Simulation summary

GGA-PBEsol predicts that Au2 Ba1 Rh1 (R-3m) has an E_f of -0.29 eV per atom.
GGA-PBEsol gives Au5Pt3 (P4/mmm) an E_f of 0.04 eV per atom.
MACE-MPA-0 (machine-learned potential) predicts that Ag2 Cd1 Pt1 (P4mm) has an E_f of -0.10 eV per atom.
DFT-LDA predicts that ZrNbCN (Pmma) (remark: doubtful: it includes the strain energy of another functional's geometry) has an E_f of -1.41 eV per atom.
r²SCAN gives CdHg2ZnTe4 (Pmm2) an E_f of -0.37 eV per atom.
RPA@r²SCAN gives Ag1 Pd1 Sn2 (P4/mmm) an E_f of -0.13 eV per atom.
GGA-PBEsol gives wurtzite BP (P63mc) an E_f of -0.43 eV per atom. As measured, BP (cubic, F-43m) has a formation enthalpy of -115.5 kJ/mol (298 K).
DFT-LDA predicts that ordered Zr2As0.25P0.75 (I4mm) (remark: doubtful: it includes the strain energy of another functional's geometry) has an E_f of -1.06 eV per atom.